Simulation summary

According to r²SCAN+rVV10, Sn2Sb2O5 (space group Cmce) has a cell volume per atom of 18.2 Å³ per atom.
According to r²SCAN+rVV10, CdZnB2As4 (space group I-42m) has a cell volume per atom of 17.9 Å³ per atom.